Task: estimate the r2SCAN+rVV10 result for a short-circuited TiN(111)/Al₀.₆₇Sc₀.₃₃N(0001)/TiN(111) capacitor with a wurtzite film and Ti-terminated electrodes (8 cation planes thick, ordered alloy with zigzag chains of the rarer cation, rock-salt TiN strained to fit the film, abrupt single-domain model, polarized from bottom to top, with one N vacancy in the layer of cation plane 6 from the bottom, one per 55 Å², neutral cell, planes counted from the interface that the polarization points away from) (remark: not checked against measurements; the electrode is strained by up to 5.6%).
Answer: PDOS of cation plane 1 at the Fermi level 0.048 per eV per cation, PDOS of cation plane 2 at the Fermi level 0.0080 per eV per cation, PDOS of cation plane 3 at the Fermi level 0.00085 per eV per cation, PDOS of cation plane 4 at the Fermi level 0.00016 per eV per cation, PDOS of cation plane 5 at the Fermi level 0.00014 per eV per cation and PDOS of cation plane 6 at the Fermi level 0.00075 per eV per cation

Q: What does r2SCAN give for an In atom (bonded to 5 O; 2.48 Å from the defect) at interstitial H (charge -1; as a hydroxyl; nearest metals Zn at 2.3 Å, Zn at 2.4 Å, In at 2.5 Å, Zn at 2.7 Å and Ga at 2.8 Å) in amorphous mixed oxide of indium, gallium and zinc in the atomic proportions 5:1:3 (remark: not checked against measurements; a learned potential made the glass; the structure isn't a minimum in HSE06; it may ionize in a larger cell; metals trap two of the electrons, and in HSE06 such forms are almost never as stable as charge +1; includes a lasting rearrangement of the glass; without the cell's charged background, about 0.2 eV higher per unit of positive charge; with the core hole its sign may differ)?
A: The initial-state chemical shift of the In 1s binding energy from its mean in the defect-free film is 0.21 eV and the initial-state In 1s core-level binding energy shift relative to the same atom in the defect-free structure is 0.15 eV.

Q: What does HSE06-D3(BJ)//r2SCAN+rVV10 give for the reaction O-H* + InMe2(dmp) → O-InMe2* + NMe2Pr (first ligand exchange; dmp = 3-dimethylaminopropyl) on hydroxylated bixbyite In₂O₃(111) with 3.4×10¹⁴ cm⁻² bridging OH groups (1.78 nm² cell) (remark: not checked against measurements; a bond of the adsorbed molecule has already changed)?
A: The adsorption energy before reaction (negative if bound) is -1.34 eV.

Q: What does PBE0-D3(BJ)//ωB97X-D3(BJ) give for the prereaction complex for the ligand exchange CrO₂Cl₂(g) + AlI₃(g) → CrO₂ClI(g) + AlClI₂(g) (singlet) (remark: not checked against measurements)?
A: The H − H(separated reactants) at 298 K is -66.9 kJ/mol.

Q: What does transition-state theory on RPBE//r2SCAN+rVV10 give for the etch step (*N)2(*NH)SiF + HF(g) → (*N)2SiF2···*NH2 (HF adding across the Si-N back bond (to *NH); biaxially strained by -2%) on β-Si3N4(0001) with 6.0 NH2 and 6.0 NH per nm² (1.44 nm² cell) (remark: r2SCAN+rVV10 missed its lab check on barriers; a lower path may exist)?
A: The log₁₀ of the surface reaction rate constant k (s⁻¹) from the adsorbed state at 25 °C is -17.1, the log₁₀ of the surface reaction rate constant k (s⁻¹) from the adsorbed state at 250 °C is -4.3 and the log₁₀ of the surface reaction rate constant k (s⁻¹) from the adsorbed state at 600 °C is 2.4.

Task: estimate the r2SCAN result for a Sc-on-Si substitution in NiSi₂ (Fm3̄m).
Answer: Bader charge on Sc 1.51 e, μ(Sc) 0 μ_B, defect relaxation volume 8.0 Å^3, minimum Sc-Ni distance 2.46 Å and minimum Sc-Si distance 2.73 Å

Q: What does r2SCAN give for a Zn atom (neighbours O at 1.83, 1.84 and 1.93 Å; nearest metal Zn at 3.13 Å; 2.41 Å from the defect) at an O vacancy (charge +2; the missing O was bonded to 1 In and 3 Zn; nearest metals Zn at 1.9 Å, Zn at 2.3 Å, Zn at 2.4 Å, In at 2.5 Å and In at 3.3 Å) in amorphous In-Zn-O with In:Zn = 2:1 (remark: not checked against measurements; a learned potential made the glass; without the cell's charged background, about 0.2 eV higher per unit of positive charge; with the core hole its sign may differ)?
A: The initial-state chemical shift of the Zn 1s binding energy from its mean in the defect-free film is 0.71 eV and the initial-state Zn 1s core-level binding energy shift relative to the same atom in the defect-free structure is 1.26 eV.

Task: estimate the r2SCAN result for an In atom (bonded to 6 O at 2.12 to 2.26 Å) in amorphous In-Ga-Zn oxide (In:Ga:Zn = 5:1:6) (defect-free, quenched sample 7) (remark: such values missed their lab check, which had only other elements; a learned potential made the glass).
Answer: ¹¹⁵In C_Q -121 MHz and η (EFG) 0.58